DFT-LDA run on TiMoTe4 (space group P21/m), +1.5% biaxial strain in the (001) plane finished: mean atomic volume = 25.4 Å³/atom
DFT (PBEsol) run on ZnSiAs2 (space group P3m1) finished: mean atomic volume = 21.6 Å³/atom